We ran LAK on r²SCAN geometries on an O atom (bonded to 2 In and 2 Zn; 3.37 Å from the defect) at an O vacancy (charge +2; the missing O was bonded to 1 In and 3 Zn; nearest metals Zn at 2.1 Å, Zn at 2.1 Å, In at 2.5 Å, Zn at 2.8 Å and In at 3.3 Å) in amorphous indium zinc oxide with an atomic In:Zn ratio of 1:3 (remark: such values missed their lab check; a learned potential made the glass) and found that its ¹⁷O NMR quadrupolar coupling parameter C_Q is 3.46 MHz.
We ran PBEsol on rescaled r²SCAN geometries on a freestanding 0.65 nm (11-20) film of MoP [#187] (4 atomic planes, ordered array of 5.6 N adatoms per nm² on the upper surface, at 300 K, current flow in the [0001] direction) (remark: not checked against measurements; functionals differ widely on its moments) and found that its width-normalized ballistic conductance at ΔEF = -0.2 eV is 4.56 G₀/nm, its width-normalized ballistic conductance at ΔEF = -0.1 eV is 5.31 G₀/nm, its width-normalized ballistic conductance at ΔEF = +0.1 eV is 4.87 G₀/nm and its width-normalized ballistic conductance at ΔEF = +0.2 eV is 5.08 G₀/nm.
We ran r²SCAN on Sn-segregated Cu(001)/TiN(001) coincidence interface (substituting for Cu 2.5 Å from the interface plane, one solute atom per 0.83 nm², matched at 13:9 surface cells, rotated by 33.7°, TiN strained by 1.5% and 1.5%) (remark: not checked against measurements; an idealized interface, with no sites tried inside the TiN) and found that its segregation energy ΔE_seg from a bulk Cu substitutional site (negative if bound) is -0.55 eV.
We ran r²SCAN on HSE06 geometries on Ga on Si's site next to S on O's site in α-quartz SiO2 [P3221] (charge +2, spin 1/2, about C1 symmetry, nucleus: O with 2 Si at 1.62 Å, 2.86 Å from the atom with the most spin) (remark: in a test radical the isotropic part was over 25% off the all-electron value) and found that its ¹⁷O isotropic hyperfine coupling constant is -16.3 MHz and its ¹⁷O dipolar hyperfine coupling T (A∥ = a_iso + 2T) is -5.05 MHz.